Simulation summary

Cl-covered Si(100) at 6.8 Cl atoms/nm², starting from the clean p(2×2) buckled-dimer surface, removal of one surface atom as SiCl(g), 1.18 nm² supercell / RPBE//r²SCAN+rVV10 (remark: not checked against measurements; an upper bound) / removal energy (at the easiest site found, with any ligands taken from the surface) 5.04 eV
gas-phase reaction SbH2(OEt) → SbH2(OH) + C2H4 / ωB97M-V//PBE0-D3(BJ) (remark: not checked against measurements) / reaction enthalpy at 298 K 62.3 kJ/mol / Gibbs energy of reaction at 298 K and 1 bar 16 kJ/mol / Gibbs energy of reaction at 500 K and 1 bar -17 kJ/mol / Gibbs energy of reaction at 700 K and 1 bar -49 kJ/mol
Zr(NEtMe)4 adsorbed on bare monoclinic ZrO2(-111), coverage 0.75 per nm², intact / r²SCAN+rVV10 / largest change in C-H bond length on adsorption 0.014 Å
MoH2Cl2 + Cl⁻ channel of DEA to gaseous MoH2Cl3 / ωB97M-V//ωB97X-D3(BJ) (remark: not checked against measurements) / thermochemical threshold energy at 0 K -0.37 eV
orthorhombic GeAsSe (Pnna), H_Se defect / DD-RSH-CAM (remark: a charge may not be stable; this method missed its lab check) / transition level above valence band (+1/0) 1.19 eV / transition level below conduction band (+1/0) 1.29 eV / transition level above valence band (0/-1) 1.40 eV / transition level below conduction band (0/-1) 1.08 eV
oxygen-deficient Al-doped rutile TiO2 (2 Ti-site Al and 1 O vacancy in 8 f.u.), lowest-energy config. found, (110) film, ε_biaxial = -2%, SG Cm / r²SCAN+rVV10 (remark: not checked against measurements) / mean bond length of Al 1.854 Å / shortest bond of Al 1.775 Å / effective coordination number of Al 5.5 / largest displacement of Al from its ideal site 0.28 Å / mean bond length of Ti 1.903 Å / shortest bond of Ti 1.736 Å
an extra La atom in hydrogenated amorphous silicon carbonitride (SiCN:H) with 39% H, charge +3, mean over cells' lowest sites / r²SCAN (remark: this method missed its lab check; the glass is a bond-switching model) / distance from La to its nearest atom 2.38 Å
surface obtained from the bare (111) face of bixbyite-structured In2O3 by exchanging 0.6 O per nm² for 2 Cl apiece, 1.78 nm² supercell / r²SCAN+rVV10 / mean Bader charge before the modification (surface In bonded to 1 Cl of the added atoms) 1.93 e / mean Bader charge after the modification (surface In bonded to 1 Cl of the added atoms) 1.92 e / mean length of the intact back bonds to O before the modification (surface In bonded to 1 Cl of the added atoms) 2.204 Å / mean length of the intact back bonds to O after the modification (surface In bonded to 1 Cl of the added atoms) 2.180 Å
GaN (P63mc), ordered substitutional alloy with Sc occupying 1/6 of the Ga sites, hexagonal wurtzite, P31m-symmetric Ga5ScN6 cell with no net charge, stretched along [0001], free of lateral and shear stress / r²SCAN / transverse strain (along [2-1-10], at 13.9% tensile strain) -2.1 % / transverse strain (along [2-1-10], at 14.5% tensile strain) -2.1 % / transverse strain (along [2-1-10], at 15% tensile strain) -2.1 % / transverse strain (along [2-1-10], at 15.3% tensile strain) -2.1 % / transverse strain (along [2-1-10], at 15.6% tensile strain) -2.1 % / transverse strain (along [2-1-10], at 16.2% tensile strain) -1.9 %
rutile GeO2, O-vacancy-assisted migration of O-site F, path: the lowest for long-range travel, charge +1 / r²SCAN (remark: a rival form or path lies close; a loosely converged saddle; not checked against measurements) / lowest principal value of the saddle's elastic dipole less the ground state's orientation average (positive if it expands the crystal) 12.4 eV / middle principal value of the saddle's elastic dipole less the ground state's orientation average (positive if it expands the crystal) 14.8 eV / highest principal value of the saddle's elastic dipole less the ground state's orientation average (positive if it expands the crystal) 35.4 eV
wurtzite polymorph of Zn0.67Mg0.33O with S substituting for 2.08 of every 100 anions, 0 GPa, Zn32Mg16O47S quasirandom supercell, single configuration / r²SCAN (remark: not checked against measurements) / longitudinal sound speed along c at open circuit 6.81 km/s
gas-phase dissociative ionization e⁻ + AlH(SMe) → Al(SMe)⁺ + H + 2 e⁻ / r²SCAN-D4//ωB97X-D3(BJ) (remark: not checked against measurements) / thermochemical threshold energy at 0 K 10.05 eV
free-standing Hf0.5Zr0.5O2 slab (parent phase: polar orthorhombic Pca21, orientation: (111), cation layers: 5), spontaneous polarization along c, Hf/Zr/Hf/Zr plane sequence, top and bottom surfaces each with 2 H2O added per 45 Å² / r²SCAN on r²SCAN+rVV10 geometries (remark: not checked against measurements; includes the effect of the field from its faces' net charge) / excess energy per surface area (mean of both faces, relative to the crystal and free H2O at 0 K) 0.443 J/m² / energy relative to the bulk monoclinic (P21/c) phase and free H2O at 0 K 180.1 meV per cation
amorphous In-Ga-Zn-O (In:Ga:Zn = 3:1:2), O atom (bonded to 2 In and 1 Ga; 3.41 Å from the defect) at interstitial H (charge -1; as a hydroxyl; nearest metals Ga at 2.4 Å, In at 2.6 Å, In at 2.7 Å, Zn at 3.3 Å and In at 3.6 Å) / LAK on r²SCAN geometries (remark: such values missed their lab check; a learned potential made the glass; it may ionize in a larger cell; metals trap two of the electrons, and in HSE06 such forms are almost never as stable as charge +1) / quadrupole coupling C_Q of ¹⁷O 4.69 MHz
cubic TiC (Fm-3m), solute Ru atoms, chemical potentials bounded by the elemental phases or spontaneous vacancy formation, competing compounds not considered / optB86b-vdW on r²SCAN geometries (remark: not checked against measurements) / equilibrium activation energy of diffusion as an interstitial, from its most stable site (Ti-rich) 6.82 eV / equilibrium activation energy of diffusion as an interstitial, from its most stable site (C-rich) 7.69 eV
β-Si3N4(0001) surface with 6.0 NH2 and 6.0 NH groups per nm², etch step (*N)2SiF2 + H(g) → (*N)SiF2• + *NH (H• breaking the Si-N back bond, from the N side; once the site has reacted with 1 HF; the site also has a dative bond to *NH2), 1.50 nm² supercell / RPBE//r²SCAN+rVV10 (remark: r2SCAN+rVV10 missed its lab check on barriers; its electronic state is in doubt; semilocal DFT tends to lower or remove radicals' barriers) / reverse barrier 0.40 eV